{"formula": "SrSnN2", "sg": "R-3m", "xc": "DFT (PBE)", "density [g/cm³]": 6.56, "formation energy with respect to competing phases [meV/atom]": 148, "cohesive energy of the solid [eV/atom]": 4.06}
{"formula": "Na(NH3)NH2", "sg": "Cc", "xc": "DFT (r2SCAN)", "density [g/cm³]": 1.20, "formation energy with respect to competing phases [meV/atom]": 31, "cohesive energy of the solid [eV/atom]": 3.14}
{"formula": "Mn5Ir4Pd", "sg": "P4/mmm", "xc": "DFT (PBE)", "density [g/cm³]": 14.02, "formation energy with respect to competing phases [meV/atom]": 15, "cohesive energy of the solid [eV/atom]": 5.56, "Fermi-level density of states [per eV per atom]": 0.49}
{"formula": "Na2RuO4", "sg": "Fd-3m", "xc": "DFT (r2SCAN)", "density [g/cm³]": 3.79, "formation energy with respect to competing phases [meV/atom]": 58, "cohesive energy of the solid [eV/atom]": 4.24}
{"formula": "Zr3Be5Zn", "sg": "R32", "xc": "DFT (r2SCAN)", "density [g/cm³]": 4.98, "cohesive energy of the solid [eV/atom]": 4.37, "Fermi-level density of states [per eV per atom]": 0.573}
{"formula": "LiMgTiOsO6", "sg": "R3", "xc": "r2SCAN+U", "density [g/cm³]": 5.99, "formation energy with respect to competing phases [meV/atom]": 51}
{"formula": "PdCu3N", "sg": "Pm-3m", "xc": "DFT (r2SCAN)", "density [g/cm³]": 9.10, "formation energy with respect to competing phases [meV/atom]": 128, "cohesive energy of the solid [eV/atom]": 4.07, "Fermi-level density of states [per eV per atom]": 0.058}
{"formula": "Li4Fe3O8", "sg": "P1", "xc": "r2SCAN+U", "density [g/cm³]": 3.96, "formation energy with respect to competing phases [meV/atom]": 76}
{"formula": "rhodochrosite (MnCO3)", "sg": "R-3c", "xc": "DFT (r2SCAN)", "density [g/cm³]": 3.73, "formation energy with respect to competing phases [meV/atom]": -87, "cohesive energy of the solid [eV/atom]": 5.61, "experimental value": "density 3.698 g/cm³ (rhodochrosite, 299 K, X-ray cell volume)"}
{"formula": "Ca2MnOsO6", "sg": "P2_1/m", "xc": "DFT (r2SCAN)", "density [g/cm³]": 6.19, "formation energy with respect to competing phases [meV/atom]": 16, "Fermi-level density of states [per eV per atom]": 0.02}
{"formula": "CsNa", "sg": "F-43m", "xc": "DFT (PBE)", "density [g/cm³]": 1.11, "formation energy with respect to competing phases [meV/atom]": 229, "cohesive energy of the solid [eV/atom]": 0.67}
{"formula": "NaCuMn2O6", "sg": "P6_3/mcm", "xc": "DFT (r2SCAN)", "density [g/cm³]": 4.04, "cohesive energy of the solid [eV/atom]": 4.53}
{"formula": "VCl3", "sg": "C2/c", "xc": "r2SCAN+U", "density [g/cm³]": 2.51, "formation energy with respect to competing phases [meV/atom]": 34, "experimental value": "VCl3 (R-3): density 2.87 g/cm³ (X-ray density)"}
{"formula": "Sr2CrO3", "sg": "Cmcm", "xc": "r2SCAN+U", "density [g/cm³]": 4.87}
{"formula": "Tl2CuCrBr6", "sg": "Fm-3m", "xc": "r2SCAN+U", "density [g/cm³]": 6.07, "formation energy with respect to competing phases [meV/atom]": 43}
{"formula": "vacancy-ordered double perovskite Rb2ZrCl6", "sg": "Fm-3m", "xc": "DFT (PBE)", "density [g/cm³]": 2.75, "formation energy with respect to competing phases [meV/atom]": -98, "cohesive energy of the solid [eV/atom]": 3.83, "experimental value": "density 2.94 g/cm³ (298 K)"}
{"formula": "LuScPd", "sg": "Pnma", "xc": "DFT (r2SCAN)", "density [g/cm³]": 8.24, "formation energy with respect to competing phases [meV/atom]": -11, "cohesive energy of the solid [eV/atom]": 4.81, "Fermi-level density of states [per eV per atom]": 1.03}
{"formula": "IrVO4", "sg": "Pc", "xc": "DFT (r2SCAN)", "density [g/cm³]": 8.36, "formation energy with respect to competing phases [meV/atom]": 14, "cohesive energy of the solid [eV/atom]": 5.65}
{"formula": "Ca2MnGaO5", "sg": "Ima2", "xc": "DFT (r2SCAN)", "density [g/cm³]": 4.31, "formation energy with respect to competing phases [meV/atom]": -9, "cohesive energy of the solid [eV/atom]": 5.37, "Fermi-level density of states [per eV per atom]": 0.07}
{"formula": "Y4FeGa12", "sg": "Im-3m", "xc": "DFT (r2SCAN)", "density [g/cm³]": 6.62, "formation energy with respect to competing phases [meV/atom]": 21, "cohesive energy of the solid [eV/atom]": 3.80, "Fermi-level density of states [per eV per atom]": 0.26}
{"formula": "L12 TaCo3", "case": "treated as non-magnetic", "xc": "DFT (r2SCAN)", "density [g/cm³]": 12.73, "cohesive energy of the solid [eV/atom]": 5.59, "Fermi-level density of states [per eV per atom]": 0.62, "experimental value": "TaCo3 (α, Cu3Au type, Pm-3m): density 12.25 g/cm³ (X-ray density, metastable phase, X-ray diffraction)"}
{"formula": "Pa3Pt2Si4", "sg": "P-62m", "xc": "DFT (r2SCAN)", "density [g/cm³]": 11.47, "cohesive energy of the solid [eV/atom]": 6.36, "Fermi-level density of states [per eV per atom]": 0.817}
{"formula": "Rh2CoIn", "sg": "Fm-3m", "xc": "DFT (r2SCAN)", "density [g/cm³]": 10.75, "formation energy with respect to competing phases [meV/atom]": 98, "cohesive energy of the solid [eV/atom]": 4.67}
{"formula": "LiEuH3", "sg": "Pm-3m", "xc": "DFT (r2SCAN)", "density [g/cm³]": 5.22, "formation energy with respect to competing phases [meV/atom]": -8, "cohesive energy of the solid [eV/atom]": 2.76, "Fermi-level density of states [per eV per atom]": 0.04}